Computed values

HISS predicts that the V_O + 2H defect close to the orthorhombic HfO2(100)/amorphous SiO2 interface (d = 0.7 Å from interface 1, in the o-HfO2 region) (remark: one site in one model; a lower state of another sort isn't counted; not checked against measurements) has an Eb relative to 2 free H atoms (positive if bound), at fixed charge q = +2 of 5.39 eV and a binding energy (positive if bound) relative to 2 free H atoms (Fermi level at mid-gap of orthorhombic HfO2) of 5.39 eV.